Calculated properties

formula  space group  case  theory  remark  EA [eV]
AlGaBa  P4/nmm, tetragonal  (100) surface plane, d_slab = 4.4 Å  r²SCAN  -  2.50
Li₃Cs₂At₅  C2/m, monoclinic  (010) surface plane, d_slab = 7.2 Å  HSEsol  -  2.03
Cs₂Po₅  C2/m, monoclinic  (001) surface plane, d_slab = 10.6 Å  HSE  -  2.79
BiSnCuTe₃  P2₁/m, monoclinic  (110) surface plane, d_slab = 7.7 Å  vdW-DF2  -  4.03
Ga₂InTeSe₂  Cm, monoclinic  2D slab, 2-layer slab  PBE0@PBE  doubtful  3.43
IrKSe₂  R-3m, rhombohedral  (11-20) surface plane, d_slab = 11.6 Å  TASK  -  2.51
ZrTeHI  -  sheet  HSE  doubtful  2.40
Tl₃Na₂Br₅  -  (100)-oriented film, thickness t ≈ 13 Å (ordered-cell indices)  HSE  -  2.70
LuNaPo₂  R-3m, rhombohedral  (11-20) surface plane, d_slab = 6.6 Å  r²SCAN  -  3.35
BiCaS₂Br  C2/m, monoclinic  (010) surface plane, d_slab = 8.0 Å  GGA-PBEsol  -  3.66
Ca₂N₂S  C2/c, monoclinic  (010) surface plane, d_slab = 3.9 Å  GGA-PBEsol  -  2.97
HfZrS2Te2  -  sheet  HSE  -  4.99